Computed values

1. bare rutile SnO2(110), reaction Sn* + 2 Ga(CH3)3(g) → [2 Ga in Sn's place, with 2 CH3 adsorbed]* + Sn(CH3)4(g) at a top Sn atom (originally bonded to 5 O), 1.29 nm² cell: RPBE//r2SCAN+rVV10 (remark: not checked against measurements; a state may be metastable; sensitive to the slab's thickness) reaction energy of the conversion -2.47 eV
2. amorphous Al$_{2}$O$_{3}$ at zero adsorbate coverage, reaction Al* + BCl3(g) → [1 B in Al's place]* + AlCl3(g) at a top Al atom (originally bonded to 3 O), lateral cell area of 1.11 nm²: ωB97M-V//r2SCAN+rVV10 (remark: not checked against measurements; one patch of a glass that a learned potential made) reaction energy of the conversion -1.46 eV
3. clean ($\bar{1}$11) facet of m-ZrO$_{2}$, reaction Zr* + 2 BCl3(g) → [2 B in Zr's place, with 2 Cl adsorbed]* + ZrCl4(g) at a top Zr atom (originally bonded to 6 O), lateral cell area of 1.33 nm²: ωB97M-V//r2SCAN+rVV10 (remark: not checked against measurements) reaction energy of the conversion -5.01 eV
4. clean bixbyite Y$_{2}$O$_{3}$(111), reaction Y* + WCl6(g) → [1 W in Y's place, with 3 Cl adsorbed]* + YCl3(g) at a top Y atom (originally bonded to 5 O), lateral cell area of 1.94 nm²: r2SCAN+rVV10 (remark: not checked against measurements) reaction energy of the conversion -7.47 eV